First-principles data

Compound; System; Method; Ta–S nearest-neighbour bond length for charge 0 [Å]; Δr(Ta) from the lattice site, q = 0 [Å]
zinc-blende ZnS; Ta dopant on a Zn site; DD-RSH-CAM; 2.36; 0.38